Computed values

Task: estimate the optB88-vdW//rev-vdW-DF2 result for CHOH adsorbed on Ru(0001) precovered with 2.5 acac per nm² (1.59 nm² cell, acac: acetylacetonate) (remark: the same calculation in rev-vdW-DF2 missed its lab check on clean surfaces; an adsorbed state may be short-lived; the clean surface's cell may differ in width).
Answer: ΔΔE_ads vs. clean surface (positive = weaker binding) -0.09 eV

Task: estimate the r2SCAN+rVV10//rev-vdW-DF2 result for RhH(PF₃)₄(ads) on O-precovered Rh(111) with an O areal density of 7.6 × 10^14 cm⁻² (1.57 nm² cell) (remark: the same calculation in rev-vdW-DF2 missed its lab check on clean surfaces; an adsorbed state may be short-lived; it may split as it lands; the layer has a lower arrangement that the search missed; the search may have missed a lower arrangement of the layer; the slab's lower magnetic state isn't used; it binds differently on the clean surface).
Answer: ΔΔE_ads vs. clean surface (positive = weaker binding) 1.35 eV

Q: What does r2SCAN+rVV10//rev-vdW-DF2 give for N₂H₄ on EtCp-precovered Ir(111) (1.2 EtCp/nm²) (1.61 nm² cell) (remark: the same calculation in rev-vdW-DF2 missed its lab check on clean surfaces; the clean surface's cell may differ in width)?
A: The ΔΔE_ads vs. clean surface (positive = weaker binding) is 0.40 eV.